Simulation summary

* RbMgAsI6 (P312), interstitial H: HSE06 E(+/-) - E_VBM 1.36 eV, E_CBM - E(+/-) 1.86 eV